First-principles data

We ran DFT-LDA on VWRhNi (Pmmm) and found that its density of states within about 0.2 eV of the Fermi level is 0.652 states/eV per atom and its mean Fermi velocity is 4.553 10⁵ m/s.

When CrNi (P4/mmm) is calculated with DFT-LDA, the density of states within about 0.2 eV of the Fermi level is 1.252 states/eV per atom and the mean Fermi velocity is 2.732 10⁵ m/s.

When Y2IrNi3 (R-3m) is calculated with optB88-vdW, the density of states within about 0.2 eV of the Fermi level is 0.909 states/eV per atom.

When ZrTi2CuO (I4/mcm) (in the ZrTi2PdO lattice) is calculated with hybrid DFT (HSE06), the density of states within about 0.2 eV of the Fermi level is 0.608 states/eV per atom.